- bare Mo(110) surface, surface Mo atom (bonded to 10 Mo, and to Cl of the adsorbate; level with the adsorbate-free surface's top heavy atom; one of 6 alike) beside intact adsorbed WCl5, adsorption density 0.89 nm⁻²: r2SCAN ΔSCF on r2SCAN+rVV10 geometries (remark: its lab check passed, but had no case like this; at best metastable, as a reacted form is lower) core-level Mo 3d5/2 binding energy (from the Fermi level, calibrated to one measured line) 227.71 eV, core-level Mo 3d5/2 binding-energy shift (relative to the substrate's own line) -0.18 eV, initial-state part of the Mo 3d5/2 shift (relative to the substrate's own line) -0.02 eV, final-state (screening) part of the Mo 3d5/2 shift (relative to the substrate's own line) -0.16 eV